Computed values

Calculations on fcc Pt(111)/hexagonal Nb4AlC3(0001) with r2SCAN+rVV10 yield an ideal work of separation (W_sep) of 5.72 J/m2, a d_min (film–substrate) of 2.52 angstrom and a work function of Pt minus that of Nb4AlC3 of 1.25 eV.
With r2SCAN+rVV10 with HSE06 band edges, we obtain for a cubic ZnSe(110)/cubic Cu3NbS4(110) stack a hole barrier from ZnSe into Cu3NbS4 of -0.203 eV and an electron barrier from Cu3NbS4 into ZnSe of -0.439 eV.